{"compound": "Pb4O7Br", "space_group": "No. 44", "system": "close dopant pair", "method": "r2SCAN meta-GGA", "lattice constant a [Å]": 6.984, "lattice constant b [Å]": 14.52, "lattice constant c [Å]": 7.847, "shortest distance between the two Br atoms [Å]": 2.825}
{"compound": "Rb4O8ICl3", "space_group": "Imm2", "method": "MACE-MPA-0 (machine-learned potential)", "bulk modulus [GPa]": 17}
{"compound": "Mg2Y(001) surface", "space_group": "No. 141", "system": "13.8 Å slab", "method": "SevenNet-0 (machine-learned potential)", "surface energy [J/m²]": 0.65}
{"compound": "Ge7Si7C2", "space_group": "P1", "system": "O substituting for C (next to 4 Si), 1 in 4", "method": "HSE06 hybrid DFT", "substitution energy [eV]": -3.49}
{"compound": "Cu8Al", "system": "slab cut parallel to the (100) plane, around 8 Å thick, {110} surface in the parent cubic setting, substitutional Ni on the outermost Cu sites", "method": "HSEsol", "remark": "doubtful", "density of states within about 0.2 eV of the Fermi level [states/eV per atom]": 0.336}
{"compound": "InAsS3", "system": "2D sheet", "method": "GW (G0W0 from PBEsol)", "theoretical widest gap near the Fermi level [eV]": 1.885, "theoretical gap between filled and empty levels [eV]": 1.885}
{"compound": "Hf3SSe3Te2", "space_group": "No. 156", "system": "Sb at the S position, 1 out of 4", "method": "vdW-DF-cx", "density of states within about 0.4 eV of the Fermi level [states/eV per atom]": 0.240}
{"compound": "Ti2C", "space_group": "P-3m1", "method": "r2SCAN meta-GGA", "lattice constant a [Å]": 3.059, "lattice constant c [Å]": 4.915, "density [g/cm³]": 4.491, "mean distance to the nearest neighbour [Å]": 2.113, "shortest distance between two atoms [Å]": 2.113}
{"compound": "ordered LaP0.8As0.2(100) surface", "space_group": "No. 71", "system": "8.5 Å slab", "method": "DFT (PBEsol)", "remark": "doubtful: the gap is so narrow that the bands may be crossed or inverted", "theoretical band gap [eV]": 0.13}
{"compound": "Nb3Au(110) surface", "space_group": "No. 123", "system": "11.9 Å slab", "method": "r2SCAN meta-GGA", "work function [eV]": 4.42}
{"compound": "thortveitite-type scandium pyrogermanate(110) surface", "space_group": "No. 12", "system": "15.4 Å slab", "method": "DFT (PBEsol)", "surface energy [J/m²]": 0.93}
{"compound": "ZrAg4", "space_group": "No. 12", "method": "EAM (force field)", "volume [Å³ per atom]": 18.3}